We ran MACE-MPA-0 (machine-learned potential) on Ta$_{4}$Ru$_{2}$NiPdSn$_{4}$ (space group No. 82) and found that its transverse sound velocity v$_{t}$ of the polycrystalline aggregate is 2.159 km/s and its Debye temperature from elastic wave velocities is 269.9 K.

When Fr$_{4}$HgAsP (space group No. 11) is calculated with PET-MAD-S 1.6 (machine-learned potential), the transverse sound velocity v$_{t}$ of the polycrystalline aggregate is 1.020 km/s and the Debye temperature from elastic wave velocities is 94.39 K.

When ordered In$_{0.75}$Al$_{0.25}$P$_{0.5}$Sb$_{0.25}$As$_{0.25}$ (space group No. 8) is calculated with DFT (LDA), the transverse sound velocity v$_{t}$ of the polycrystalline aggregate is 2.501 km/s and the Debye temperature from elastic wave velocities is 279.6 K.

When Mn$_{2}$FePtNi$_{6}$Pd$_{2}$ (space group No. 1) is calculated with PET-OMat-S (machine-learned potential), the transverse sound velocity v$_{t}$ of the polycrystalline aggregate is 2.854 km/s and the Debye temperature from elastic wave velocities is 407.8 K.

We ran DFT (PBEsol) on TiVO4 (space group I41md) and found that its transverse sound velocity v$_{t}$ of the polycrystalline aggregate is 4.740 km/s and its Debye temperature from elastic wave velocities is 731.2 K.

We ran EAM (force field) on Ag2Cu2Pd (space group Amm2) and found that its transverse sound velocity v$_{t}$ of the polycrystalline aggregate is 1.869 km/s and its Debye temperature from elastic wave velocities is 255.9 K.

When Hf$_{3}$Ta$_{3}$W$_{2}$C$_{8}$ (space group No. 10) is calculated with MACE-MPA-0 (machine-learned potential), the transverse sound velocity v$_{t}$ of the polycrystalline aggregate is 3.825 km/s and the Debye temperature from elastic wave velocities is 561.4 K.

We ran PET-OMAD-S (machine-learned potential) on Cd$_{3}$Hg$_{3}$S$_{2}$Se$_{4}$ (space group No. 1) and found that its transverse sound velocity v$_{t}$ of the polycrystalline aggregate is 1.455 km/s and its Debye temperature from elastic wave velocities is 162.5 K.

When Zr$_{3}$TiMoC$_{4}$ (space group No. 8) is calculated with MACE-MPA-0 (machine-learned potential), the transverse sound velocity v$_{t}$ of the polycrystalline aggregate is 4.462 km/s and the Debye temperature from elastic wave velocities is 623.3 K.

When Cs$_{2}$YbBr$_{3}$Cl (space group No. 71) is calculated with PET-OMat-S (machine-learned potential), the transverse sound velocity v$_{t}$ of the polycrystalline aggregate is 1.286 km/s and the Debye temperature from elastic wave velocities is 125.9 K.

We ran MACE-MPA-0 (machine-learned potential) on CuAgAs2O4 (space group P1) and found that its transverse sound velocity v$_{t}$ of the polycrystalline aggregate is 1.721 km/s and its Debye temperature from elastic wave velocities is 222.6 K.

When Y$_{2}$Co$_{2}$IrRh (space group No. 12) is calculated with MACE-MPA-0 (machine-learned potential) (remark: not the ground state), the transverse sound velocity v$_{t}$ of the polycrystalline aggregate is 2.143 km/s and the Debye temperature from elastic wave velocities is 279.1 K.

We ran DFT (PBEsol) on Li$_{3}$TaNb$_{2}$Co$_{3}$Al$_{3}$ (space group No. 44) and found that its transverse sound velocity v$_{t}$ of the polycrystalline aggregate is 3.848 km/s and its Debye temperature from elastic wave velocities is 542.9 K.

We ran PET-OMAD-S (machine-learned potential) on ordered ZnSn$_{0.25}$Si$_{0.25}$Ge$_{0.5}$P$_{2}$ (space group No. 8) and found that its transverse sound velocity v$_{t}$ of the polycrystalline aggregate is 2.982 km/s and its Debye temperature from elastic wave velocities is 363.8 K.

We ran PET-OMAD-S (machine-learned potential) on K$_{4}$CuAgSbBi (space group No. 8) and found that its transverse sound velocity v$_{t}$ of the polycrystalline aggregate is 1.528 km/s and its Debye temperature from elastic wave velocities is 157.8 K.

When ordered Pt$_{2}$Al$_{2.5}$In$_{0.5}$ (space group No. 8) is calculated with PET-OMat-S (machine-learned potential), the transverse sound velocity v$_{t}$ of the polycrystalline aggregate is 2.482 km/s and the Debye temperature from elastic wave velocities is 321.3 K.